Calculated properties

Q: What does DFT-PBEsol give for lanthanum arsenate (LaAsO₄) (space group #141)?
A: The PBEsol (∂P/∂T)_V at 300 K is 1.21 MPa/K.

Q: What does DFT-PBEsol give for EuRhH₃ (space group #221)?
A: The PBEsol (∂P/∂T)_V at 300 K is 2.86 MPa/K.

Q: What does DFT-PBEsol give for ReRu (space group #51)?
A: The PBEsol (∂P/∂T)_V at 300 K is 5.99 MPa/K.

Task: estimate the DFT-PBEsol result for LiF (space group Fm-3m).
Answer: PBEsol (∂P/∂T)_V at 300 K 7.45 MPa/K